Computed values

Q: What does r2SCAN give for Sr2Pd3CuSi4 (space group P-4m2)?
A: The volume is 18.3 Å³ per atom.